First-principles data

CoCp(CO)2 adsorbed on bare TiN(100), intact molecule, surface coverage 0.86 nm^-2
functional: rev-vdW-DF2
remark: the same calculation in r2SCAN+rVV10 missed its lab check; partly dissociated, with a bond stretched by over 18%
adsorption energy E_ads (negative = exothermic): -1.52 eV

sublimation 1/2 Ti2(C3H9NSi)2(C5H4Me)2Cl2(s) → TiC9ClH16NSi(g) (C3H9NSi has SMILES C[Si](C)(C)[N-2]), crystal of discrete molecules packed in P4̄21c, 4 f.u. in the primitive cell
functional: r2SCAN+rVV10//rev-vdW-DF2
remark: the same calculation in rev-vdW-DF2 missed its lab check on differences between like compounds
electronic sublimation energy (no vibrational corrections): 282.3 kJ/mol
latent heat of sublimation at 298 K, estimated by subtracting 2RT from the static energy: 277.3 kJ/mol

amorphous SiO₂ with 4.1×10¹⁴ OH/cm², reaction [C4H9O3P]H* + Hf(OtBu)4 → [C4H9O3P]Hf(OtBu)3* + tBuOH (Hf(OtBu)4 = tetrakis(tert-butoxo)hafnium) at a full inhibitor layer of butylphosphonic acid (bound by BuPO3H2 + OH* → PC4H10O3* + H2O; 3.4 per nm²), less one molecule per cell,, 1.45 nm² slab cell, gas phase at 10 Pa
functional: transition-state theory on rev-vdW-DF2//r2SCAN+rVV10
remark: not checked against measurements; a chelated product may be lower; an upper limit; one patch of a glass that a learned potential made; the slab has a lower form; with estimated vibrations
log10 of the net rate per site in s⁻¹ at 150 °C, ignoring competing reactions: 4.1
log10 of the net rate per site in s⁻¹ at 250 °C, ignoring competing reactions: 4.0
log10 of the net rate per site in s⁻¹ at 350 °C, ignoring competing reactions: 3.9

periodic bulk crystal of MnCl₂ (space group R-3m), etch reaction MnCl2(s) + 2 PMe3(g) → MnCl2(PMe3)2(g)
functional: rev-vdW-DF2//r2SCAN+rVV10
remark: only r2SCAN+rVV10 has a lab check's verdict
overall reaction energy, normalised to the number of atoms removed: -0.16 eV

La₃HfBi₅ intermetallic (space group P6₃/mcm, #193), r2SCAN-relaxed structure
functional: GGA-PBEsol
remark: without dispersion, so weakly bound layers or chains may lie too far apart
average Fermi velocity: 6.77 ×10⁵ m/s

aluminum phosphide AlP (space group F4̄3m, #216), Sb_P at the ISF on the (111) plane, q = 0, with respect to the same defect in the bulk
functional: r2SCAN (VASP)
remark: not checked against measurements
relative defect energy ΔE at a hexagonal (h) site 0.4 Å from the fault mid-plane towards the anion-polar face: -0.023 eV
site energy at 2.8 Å from the fault center toward the cation face (hexagonal stacking): -0.016 eV
site energy E_site in cubic (ABC) stacking at a distance of 3.6 Å from the central plane of the fault in the anion-face direction: -0.010 eV
site energy ΔE in a cubic stacking environment, 5.9 Å from the centre of the planar defect towards the cation-terminated face: -0.003 eV
site energy E_site in cubic (ABC) stacking at a distance of 9.9 Å from the central plane of the fault in the anion-face direction: 0.000 eV

substitutional B on one Si site 2.5 Å below the Si-terminated (112) surface of tetragonal WSi₂
functional: RPBE on rescaled rev-vdW-DF2 geometries
remark: the same calculation in rev-vdW-DF2 missed its lab check on pure metals
energy change on replacing one silicon atom with boron drawn from gaseous BH₃ less 3/2 H₂, the removed atom going to solid silicon: 0.15 eV
energy of the impurity at this site relative to the same kind of site 4.4 Å deep (negative means more stable here): -0.70 eV

the reactant complex of the gas-phase abstraction ScCl3 + SiCl3 → ScCl2 + SiCl4, doublet
functional: ωB97X-D3(BJ)
Sc-Cl bond length (bond that breaks during the reaction): 2.33 Å
MBO of the Sc–Cl bond that breaks in the reaction: 0.89
r(Si–Cl) for the bond made in the reaction: 2.99 Å
Si-Cl Mayer bond order (bond formed by the reaction): 0.18

bare Ru(0001), butylamine adsorbed, 1.01 nm² cell, gas at 10 Pa
functional: transition-state theory on optB88-vdW//r2SCAN+rVV10
remark: not checked against measurements
log10 θeq of the intact molecule at 250 °C, neglecting reactions: 0.0

Ag_2 on clean TiC(100), not reacted with the substrate
functional: RPBE
remark: the same calculation in r2SCAN+rVV10 missed its lab check
energy of the heaped or upright form less the flat-lying form: 0.04 eV

SiCl₂I₂* on Si-terminated IrSi(011) (setting with b < a < c)
functional: rev-vdW-DF2
ΔE_ZPE,ads: 0 eV
adsorbate net charge from Bader charge analysis: 0.05 e
ΔWF on adsorption, 1.57 nm² per adsorbate: -0.32 eV
highest harmonic vibrational frequency of the adsorbate: 547 cm^-1

decomposition of surface-bound CH₃C(CH)CH₃ to surface-bound CH₃C(C)CH₃ and hydrogen adatom on W(110)
functional: harmonic transition-state theory on rev-vdW-DF2
remark: this method missed its lab check on barriers
lg(k_fwd/s⁻¹) at 200 °C: 10.7
lg(k_fwd/s⁻¹) at 300 °C: 11.2
lg(k_fwd/s⁻¹) at 400 °C: 11.5
lg(k_rev/s⁻¹) at 300 °C, site-normalised, unit coverages: 5.5